Task: estimate the r2SCAN (Freysoldt) result for fourfold vacancy beside Al in polar HfO2 at Δμ(O) = −3 eV.
Answer: relaxation energy of the first electron 1.13 eV, optical depth of the first electron 2.96 eV, correlation energy U 0.278 eV and binding energy 0.721 eV